Calculated properties

Calculations on the reaction Ru(dmpd)* + H2 → RuH* + Hdmpd on β-Si3N4(0001) with 6.0 OH and 6.0 NH per nm², carrying the product of O-H* + Ru(dmpd)2 → O-Ru(dmpd)* + Hdmpd (10 Pa gas pressure, 1.50 nm² cell) with transition-state theory on ωB97M-V//r2SCAN+rVV10 (remark: not checked against measurements; a spin crossing wasn't calculated; the precursor's own reaction is doubtful; the saddle may be that of another motion; the slab has a lower form) yield an Arrhenius activation energy at 250 °C, relative to the adsorbed state of 0.38 eV, a log10 of the first-order rate constant for reaction of the adsorbed species, in s⁻¹, at 250 °C of 10.2, a log10 of the backward rate constant (s⁻¹) at 250 °C of 12.3 and a log10(r_fwd / s⁻¹) per site at 250 °C, reverse reaction neglected of 1.3.
Calculations on the reaction [C5H14NSi]* + HfCl4 → Cl* + [C5H14NSi]HfCl3* at a full inhibitor layer of (dimethylamino)trimethylsilane (bound by SiMe3(NMe2) → SiC5H14N* + ½ H2; 1.9 per nm²) on bare Cu(110) (1.08 nm² cell, gas at 10 Pa) with transition-state theory on r2SCAN+rVV10 (remark: not checked against measurements; from a constrained structure, not a true saddle; the top may be a constrained point on the way into the layer; with estimated vibrations) yield an Arrhenius activation energy at 250 °C, relative to the adsorbed state of 0.64 eV, a log10 of the forward prefactor in s⁻¹ at 250 °C, with the adsorbed state as the initial state of 13.1, a log10 of the first-order rate constant for reaction of the adsorbed species, in s⁻¹, at 250 °C of 6.9, a log10 of the backward rate constant (s⁻¹) at 250 °C of 7.4 and a log10(r_fwd / s⁻¹) per site at 250 °C, reverse reaction neglected of 4.0.
Calculations on the reaction O-H* + HfCp(NMe2)3 → O-Hf(C5H5)(NMe2)2* + HNMe2 (HfCp(NMe2)3 = (cyclopentadienyl)tris(dimethylamido)hafnium) at a full inhibitor layer of octylphosphonic acid (bound by OctPO3H2 + OH* → PC8H17O3* + H* + H2O; 5.0 per nm²) on amorphous HfO2 with 6.7 OH per nm² (1.19 nm² cell) with HSE06-D3(BJ)//r2SCAN+rVV10 (remark: not checked against measurements; a structure isn't fully relaxed; from a constrained structure, not a true saddle; one patch of a glass that a learned potential made; the reference layer relaxed to a lower form) yield an apparent barrier (transition state vs. separated reactants) of 17.51 eV, a reaction barrier from the adsorbed state of 18.12 eV and a ΔETS = ETS(with inhibitor) − ETS(without inhibitor), best site on each surface of 19.26 eV.
Calculations on the reaction Ru(EtCp)(NC4H4) → C11H12NRu* + H* (by C-H scission, on the surface's metal atoms; Ru(EtCp)(NC4H4) = (ethylcyclopentadienyl)(pyrrolyl)ruthenium) at a full inhibitor layer of aniline (bound by aniline → C6H6N* + ½ H2; 4.5 per nm²) on clean TiN(100) surface (10 Pa gas pressure, 1.78 nm² cell) with transition-state theory on optB88-vdW//r2SCAN+rVV10 (remark: not checked against measurements; from a constrained structure, not a true saddle; the inhibitors move aside, over an unknown barrier; with estimated vibrations) yield a log10 of the reaction probability at 250 °C of -43.3.
With transition-state theory on optB88-vdW//r2SCAN+rVV10, we obtain for H2 adsorbed on wurtzite CoO(0001) with 5.7 bridging OH per nm² (a model of cobalt's native oxide), carrying the product of Ru(dmbd)(CO)3 → Ru(dmbd)(CO)2* + CO (10 Pa gas pressure, 1.40 nm² cell) (remark: not checked against measurements; this method nearly closes the oxide's gap) a base-10 logarithm of the equilibrium fractional coverage of the intact adsorbate at 250 °C, without reactions of -7.7.
Calculations on the reaction C10H23OSi* + H2 → C10H24OSi + H* at a full inhibitor layer of (dimethylamino)dimethyl(octyl)silane (bound by SiMe2(nOct)(NMe2) + H* → SiC10H23* + C2H7N; 2.7 per nm²) on amorphous Al2O3 with 7.2 OH per nm² (1.11 nm² cell) with r2SCAN+rVV10 (remark: crowded by its periodic images; one patch of a glass that a learned potential made; the slab has a lower form) yield a H–O separation at the saddle point for the bond that forms of 1.10 Å, a H–Al separation at the saddle point for the bond that forms of 1.85 Å, a transition-state distance of the cleaved H-H bond of 1.20 Å, an O–Al separation at the saddle point for the bond that breaks of 2.02 Å, a lower bound on the magnitude of the imaginary vibrational frequency at the transition state of 628 cm-1 and a zero-point correction to the activation energy measured from the separated reactants of 0.12 eV.
Calculations on the reaction [C4H9S]* + Hf(NMe2)4 → NMe2* + [C4H9S]Hf(NMe2)3 (Hf(NMe2)4 = tetrakis(dimethylamido)hafnium) at a full inhibitor layer of butanethiol (bound by BuSH → C4H9S* + H*; 3.6 per nm²), less one molecule per cell, on bare Si-Co-Si-terminated CoSi2(111) surface (cell footprint 1.10 nm²) with optB88-vdW//r2SCAN+rVV10 (remark: not checked against measurements) yield an apparent barrier (transition state vs. separated reactants) of 0.31 eV, a reaction barrier from the adsorbed state of 1.70 eV, an energy of the adsorbed products relative to the separated reactants of 0.27 eV and a ΔE_rxn (separated reactants → separated products) of 0.47 eV.
With rev-vdW-DF2//r2SCAN+rVV10, we obtain for the reaction [C7H5O2]* + MoCl5 → Cl* + [C7H5O2]MoCl4 at a full inhibitor layer of benzoic acid (bound by PhCOOH + OH* → C7H5O2* + H2O; 3.4 per nm²), less one molecule per cell, on a-SiO2 (4.1 OH/nm²) (cell footprint 1.45 nm²) (remark: not checked against measurements; one patch of a glass that a learned potential made; the slab has a lower form) an apparent barrier (transition state vs. separated reactants) of 0.94 eV, a reaction barrier from the adsorbed state of 2.11 eV, an energy of the adsorbed products relative to the separated reactants of -0.32 eV and a ΔE_rxn (separated reactants → separated products) of 0.16 eV.